Simulation summary

monoclinic SnLa2Te (space group C2/c, No. 15)
functional: r²SCAN
remark: metallic, and in good metals electrons carry most of the heat
Debye mean of the sound speeds: 2.32 km/s
highest sound speed in any direction: 4.47 km/s
lowest sound speed in any direction: 1.69 km/s
acoustic impedance of a polycrystal: 23.2 MRayl
least lattice thermal conductivity at 300 K by Cahill's model: 0.40 W/(m K)